DFT results

With LDA+U, we obtain for Mn<sub>Fe</sub> in FeB<sub>4</sub>O<sub>7</sub> in Cmcm (1/4 substitution) a total spin moment per cell of 17 Bohr magnetons and a largest atomic spin magnetic moment of 4.507 Bohr magnetons. With MS2, we obtain for a neutral F interstitial in MgScAlO4 in Imma (28-atom cell) a total spin moment per cell of 1 Bohr magnetons and a largest atomic spin magnetic moment of 0.439 Bohr magnetons. Calculations on Si<sub>Ga</sub> (site 1 of 2) in Cs<sub>3</sub>GaP<sub>2</sub> in P2<sub>1</sub>/c (1/8 substitution) with AM05 yield a total spin moment per cell of 0.994 Bohr magnetons and a largest atomic spin magnetic moment of 0.104 Bohr magnetons. With AM05, we obtain for V<sub>Cd</sub> (q = 0) in ordered Mg<sub>0.75</sub>Cd<sub>0.25</sub>Se in P-43m (32 atoms per supercell) a total spin moment per cell of 2 Bohr magnetons and a largest atomic spin magnetic moment of 0.224 Bohr magnetons. Calculations on Cr<sub>9</sub>Li<sub>2</sub>Si<sub>16</sub> in P1 (far configuration) with GAM (remark: doubtful: the moment doesn't fit the electron count, so bands are partly filled on this k-mesh) yield a total spin moment per cell of 5.853 Bohr magnetons and a largest atomic spin magnetic moment of 0.831 Bohr magnetons. With r²SCAN, we obtain for W substituting for Si in Cu2ZnSiS4 in Pmn21 (1 in 4) a total spin moment per cell of 2 Bohr magnetons. Calculations on Fe<sub>Pb</sub> in alpha-plumbic oxide in Pbcn (with 25% iron) with r²SCAN+SOC yield a total spin moment per cell of 2.026 Bohr magnetons, a largest atomic spin magnetic moment of 1.830 Bohr magnetons and a largest magnitude of the atomic orbital moment μ<sub>L</sub> of 0.005 Bohr magnetons. With r²SCAN, we obtain for Au substituting for Fe (site 2 of 4) in Fe13Ge3 in Pm-3m (1 in 26) (remark: doubtful) a total spin moment per cell of 64.63 Bohr magnetons. Calculations on Si<sub>As</sub> in RaCd<sub>2</sub>As<sub>2</sub> in P-3m1 (with 16.7% silicon) with HSE (remark: doubtful) yield a total spin moment per cell of 0.250 Bohr magnetons and a largest atomic spin magnetic moment of 0.038 Bohr magnetons. With AM05, we obtain for Ru<sub>i</sub> (q = 0) in SrRuCoO<sub>6</sub> in P312 (27 atoms per supercell) (remark: doubtful: the moment doesn't fit the electron count, so bands are partly filled on this k-mesh) a total spin moment per cell of 2.856 Bohr magnetons and a largest atomic spin magnetic moment of 1.290 Bohr magnetons. Calculations on V<sub>Sn</sub> (q = 0) in Ba<sub>3</sub>MnSn<sub>2</sub>O<sub>9</sub> in P-3m1 (30 atoms per supercell) with r²SCAN yield a total spin moment per cell of 5.924 Bohr magnetons and a largest atomic spin magnetic moment of 2.625 Bohr magnetons. With r²SCAN+rVV10, we obtain for In<sub>Si</sub> in Sr<sub>3</sub>SiO<sub>5</sub> (strontium oxyorthosilicate) in P4/ncc (1/4 substitution) a total spin moment per cell of 1 Bohr magnetons and a largest atomic spin magnetic moment of 0.260 Bohr magnetons.